Calculated properties

bare Co(0001), Cl atom (in Cl2Si; bonded to Si) of reacted SiHCl3 (split into Cl2Si (on Co), H (on Co) and Cl (on Co)), coverage 1.19 per nm² | PBEsol ΔSCF on r²SCAN+rVV10 geometries (remark: its lab check passed, but had no case like this; other products may be lower) | Fermi-referenced Cl 2p3/2 XPS binding energy calibrated to a single measured peak: 198.91 eV
clean Si(100)-p(2×2) with buckled dimers, Cl atom (in C2H6ClSi; bonded to Si) of reacted SiMe2Cl2 (split into C2H6ClSi (on Si) and Cl (on Si)), adsorption density 0.85 nm⁻² | HSE06 ΔSCF on r²SCAN+rVV10 geometries (remark: its lab check passed, but had no case like this; other products may be lower) | Cl 2p3/2 BE (vs. E_vac of the adsorbate-free surface, one-point calibration to experiment): 204.38 eV
clean Si-Co-Si trilayer-terminated CoSi2(111), Cl atom (bonded to Si and Co of the surface) of reacted Si2Cl6 (split into Cl5Si2 (on Co) and Cl (on Co and Si)), adsorption density 0.91 nm⁻² | r²SCAN ΔSCF on r²SCAN+rVV10 geometries (remark: its lab check passed, but had no case like this; other products may be lower) | Fermi-referenced Cl 2p3/2 XPS binding energy calibrated to a single measured peak: 198.73 eV
α-cristobalite SiO2(101) with 4.9 single silanols per nm², Cl atom (in Cl3MoO; bonded to Mo; one of 3 alike) of the adsorbed product of the step O-H* + MoOCl4 → O-MoOCl3* + HCl, coverage 0.61 per nm² | r²SCAN ΔSCF on r²SCAN+rVV10 geometries (remark: its lab check passed, but had no case like this; the product may have lower forms; less sure, as electrons probably drifted into a level that the hole pulls down) | Cl 2p3/2 BE (vs. E_vac of the adsorbate-free surface, one-point calibration to experiment): 205.25 eV
(0001) face of wurtzite-structure ZnO after hydroxylation, carrying 5.6 OH bridges per nm², Cl atom (in BCl; bonded to B) of reacted BCl3 (split into BCl (on O) and 2 × Cl (on Zn)), adsorption density 0.92 nm⁻² | HSE06 ΔSCF on r²SCAN+rVV10 geometries (remark: its lab check passed, but had no case like this; the slab has an unscreened polarization field; the slab's own field lowers the top's lines by roughly 0.2 eV against the substrate's; other products may be lower) | Cl 2p3/2 BE (vs. E_vac of the adsorbate-free surface, one-point calibration to experiment): 203.03 eV
bare Rh(111), Cl atom (bonded to 3 Rh of the surface) of reacted HCl (split into Cl (on Rh) and H (on Rh)), coverage 1.01 per nm² | r²SCAN ΔSCF on r²SCAN+rVV10 geometries (remark: other products may be lower) | Fermi-referenced Cl 2p3/2 XPS binding energy calibrated to a single measured peak: 198.64 eV
non-crystalline Si3N4 functionalized with NH2 at 4.3 groups/nm² and NH at 4.3 groups/nm², Cl atom (no bond to the surface; accepting 3 H bonds from N) of reacted HCl (split into Cl (with no bond to the surface) and H (on N)), adsorption density 0.86 nm⁻² | PBEsol ΔSCF on r²SCAN+rVV10 geometries (remark: its lab check passed, but had no case like this; one small patch, and a learned potential made the glass; the surface is metastable, as it has a lower form; other products may be lower) | Cl 2p3/2 BE (vs. E_vac of the adsorbate-free surface, one-point calibration to experiment): 201.01 eV
pristine Mo(110), Cl atom (in Cl3Mo; bonded to Mo, and to 2 Mo of the surface) of the adsorbed product of the step MoCl4* → MoCl3* + Cl* (earlier: MoCl5 dissociates at its bond to Cl), adsorption density 0.89 nm⁻² | r²SCAN ΔSCF on r²SCAN+rVV10 geometries (remark: its lab check passed, but had no case like this; the product may have lower forms) | Fermi-referenced Cl 2p3/2 XPS binding energy calibrated to a single measured peak: 199.16 eV
clean TiN(100) surface, Cl atom (bonded to Ti of the surface) of reacted SiMe3Cl (split into C3H9Si (on N and Ti) and Cl (on Ti)), adsorption density 0.86 nm⁻² | r²SCAN ΔSCF on r²SCAN+rVV10 geometries (remark: its lab check passed, but had no case like this; other products may be lower) | Fermi-referenced Cl 2p3/2 XPS binding energy calibrated to a single measured peak: 198.23 eV
F-terminated amorphous Al2O3 (7.2 F nm⁻²), Cl atom (bonded to Si, and to Al of the surface) of intact adsorbed SiH2Cl2, adsorption density 0.90 nm⁻² | r²SCAN ΔSCF on r²SCAN+rVV10 geometries (remark: its lab check passed, but had no case like this; one small patch, and a learned potential made the glass; the surface is metastable, as it has a lower form) | Cl 2p3/2 BE (vs. E_vac of the adsorbate-free surface, one-point calibration to experiment): 206.86 eV
clean (001) face of TiSi2 in the C54 structure, Cl atom (bonded to Ti of the surface) of reacted SiCl4 (split into Cl3Si (on Si and Ti) and Cl (on Ti)), adsorption density 0.64 nm⁻² | RPBE ΔSCF on r²SCAN+rVV10 geometries (remark: its lab check passed, but had no case like this; the thin slab distorts; the surface is metastable, as it has a lower form; other products may be lower) | Fermi-referenced Cl 2p3/2 XPS binding energy calibrated to a single measured peak: 198.09 eV
HfO2(-111) (monoclinic, fluorinated, F coverage 18.3 nm⁻²), Cl atom (bonded to Hf; one of 3 alike) of intact adsorbed HfCl4, adsorption density 0.76 nm⁻² | r²SCAN ΔSCF on r²SCAN+rVV10 geometries (remark: its lab check passed, but had no case like this; the surface is metastable, as it has a lower form; partly dissociated, with a bond stretched by over 18%; a bond of the surface opens) | Cl 2p3/2 BE (vs. E_vac of the adsorbate-free surface, one-point calibration to experiment): 204.82 eV
Ru(0001), with a quarter layer of O in hcp hollows (2×2), Cl atom (in Cl4Si2; bonded to Si, and to Ru of the surface; Cl-Si 2.21 Å, Cl-surface Ru 2.53 Å) of reacted Si2Cl6 (split into Cl4Si2 (on O and Ru) and 2 × Cl (on Ru)), coverage 0.99 per nm² | r²SCAN ΔSCF on r²SCAN+rVV10 geometries (remark: its lab check passed, but had no case like this; other products may be lower) | Fermi-referenced Cl 2p3/2 XPS binding energy calibrated to a single measured peak: 198.85 eV
clean RuAl(110) surface, Cl atom (bonded to W) of intact adsorbed WCl5, adsorption density 1.00 nm⁻² | RPBE ΔSCF on r²SCAN+rVV10 geometries (remark: its lab check passed, but had no case like this; at best metastable, as a reacted form is lower; a charge-transfer final state, so the main line may lie higher) | Fermi-referenced Cl 2p3/2 XPS binding energy calibrated to a single measured peak: 197.41 eV
bare Ir(111), Cl atom (in Cl3OW; bonded to W) of reacted WOCl4 (split into Cl3OW (on Ir) and Cl (on Ir)), coverage 0.98 per nm² | PBEsol ΔSCF on r²SCAN+rVV10 geometries (remark: its lab check passed, but had no case like this; other products may be lower; a charge-transfer final state, so the main line may lie higher) | Fermi-referenced Cl 2p3/2 XPS binding energy calibrated to a single measured peak: 198.48 eV
bare amorphous InGaZnO4, Cl atom (bonded to Si, and to In of the surface) of intact adsorbed Si2Cl6, coverage 0.86 per nm² | HSE06 ΔSCF on r²SCAN+rVV10 geometries (remark: its lab check passed, but had no case like this; one small patch, and a learned potential made the glass; at best metastable, as a reacted form is lower) | Cl 2p3/2 BE (vs. E_vac of the adsorbate-free surface, one-point calibration to experiment): 205.87 eV
bare Ge(100), with buckled dimers (p(2×2)), Cl atom (bonded to Ge of the surface) of the adsorbed product of the step HfCl4 → HfCl3* + Cl*, coverage 0.78 per nm² | PBEsol ΔSCF on r²SCAN+rVV10 geometries (remark: its lab check passed, but had no case like this; the product may have lower forms) | Cl 2p3/2 BE (vs. E_vac of the adsorbate-free surface, one-point calibration to experiment): 202.92 eV
clean anatase TiO2(101) surface, Cl atom (bonded to 2 Ti of the surface) of the adsorbed product of the step MoO2Cl* → MoO2* + Cl* (earlier: MoO2Cl2 dissociates at its bond to Cl), adsorption density 0.86 nm⁻² | HSE06 ΔSCF on r²SCAN+rVV10 geometries (remark: its lab check passed, but had no case like this; the product may have lower forms) | Cl 2p3/2 BE (vs. E_vac of the adsorbate-free surface, one-point calibration to experiment): 204.01 eV
clean NiSi(010) (Pnma setting, b the shortest axis), Cl atom (bonded to Si) of intact adsorbed SiHCl3, adsorption density 0.89 nm⁻² | PBEsol ΔSCF on r²SCAN+rVV10 geometries (remark: its lab check passed, but had no case like this; the thin slab distorts; the surface is metastable, as it has a lower form; at best metastable, as a reacted form is lower) | Fermi-referenced Cl 2p3/2 XPS binding energy calibrated to a single measured peak: 199.18 eV
hydroxyl-covered MgO(111) bearing 13.1 bridge-bonded OH per nm², Cl atom (bonded to Si; accepting 2 H bonds from O; one of 2 alike) of intact adsorbed SiCl4, adsorption density 1.09 nm⁻² | HSE06 ΔSCF on r²SCAN+rVV10 geometries (remark: its lab check passed, but had no case like this; a bond of the surface opens) | Cl 2p3/2 BE (vs. E_vac of the adsorbate-free surface, one-point calibration to experiment): 201.37 eV
gaseous tantalum pentachloride (TaCl5), Cl atom (bonded to Ta; Cl-Ta 2.32 Å; one of 2 alike), in the isolated-molecule limit | HSE06 ΔSCF on r²SCAN+rVV10 geometries (remark: its lab check passed, but lacked some of these elements) | Cl 2p3/2 BE (vs. E_vac, one-point calibration to experiment): 205.58 eV | Cl 2p3/2 binding energy minus that of Cl bonded to H in gaseous HCl: -1.81 eV
pristine monoclinic ZrO2(-111), Cl atom (in AlCl2; bonded to Al) of reacted AlCl3 (split into AlCl2 (on O and Zr) and Cl (on Zr)), adsorption density 0.75 nm⁻² | PBEsol ΔSCF on r²SCAN+rVV10 geometries (remark: its lab check passed, but had no case like this; other products may be lower) | Cl 2p3/2 BE (vs. E_vac of the adsorbate-free surface, one-point calibration to experiment): 203.86 eV